R-stacked bilayer of trigonal prismatic MoS2 with the top-layer anions directly above the bottom-layer metal atoms, with -4% biaxial strain applied, stacking notation starts at the bottom, capitals mark anions by r²SCAN+rVV10 (remark: not checked against measurements) → spacing of the atomic planes bounding the van der Waals gap 3.173 Å, potential step (top vacuum minus bottom vacuum) -41.4 mV, interlayer shear frequency ω_S in the rigid-layer model 19.9 cm^-1, layer-breathing mode (LBM) frequency for rigid layers 35.1 cm^-1, valence band splitting at the K point (top two bands) 44 meV, V_top − V_bottom (mean electrostatic potential at each layer's atoms) -39.5 mV
R-stacked bilayer of trigonal prismatic WS2 with the top-layer anions directly above the bottom-layer metal atoms, with -4% biaxial strain applied, stacking notation starts at the bottom, capitals mark anions by DFT-LDA (remark: not checked against measurements) → spacing of the atomic planes bounding the van der Waals gap 3.005 Å, potential step (top vacuum minus bottom vacuum) -59.5 mV, interlayer shear frequency ω_S in the rigid-layer model 18.5 cm^-1, layer-breathing mode (LBM) frequency for rigid layers 27.8 cm^-1, valence band splitting at the K point (top two bands) 68 meV, V_top − V_bottom (mean electrostatic potential at each layer's atoms) -56.3 mV
bilayer H-MoTe2 at 0° twist with the stacking sequence AbA BcB, with -4% biaxial strain applied, stacking notation starts at the bottom, capitals mark anions by r²SCAN+rVV10 (remark: not checked against measurements) → spacing of the atomic planes bounding the van der Waals gap 3.663 Å, potential step (top vacuum minus bottom vacuum) -31.6 mV, interlayer shear frequency ω_S in the rigid-layer model 13.3 cm^-1, layer-breathing mode (LBM) frequency for rigid layers 22.9 cm^-1, valence band splitting at the K point (top two bands) 38 meV, V_top − V_bottom (mean electrostatic potential at each layer's atoms) -29.1 mV
bilayer PtSe2 stacked AbC AcB with one layer rotated in plane by 180°, under a normal load of 1 GPa, stacking sequence read from the bottom, uppercase = anion by r²SCAN+rVV10 (remark: not checked against measurements) → spacing of the atomic planes bounding the van der Waals gap 2.833 Å, potential step (top vacuum minus bottom vacuum) 98.3 mV, interlayer shear frequency ω_S in the rigid-layer model 19.3 cm^-1, layer-breathing mode (LBM) frequency for rigid layers 30.7 cm^-1, V_top − V_bottom (mean electrostatic potential at each layer's atoms) 86.7 mV, sheet density of electrons donated by the lower layer to the upper layer -3.71 ×10¹² cm⁻²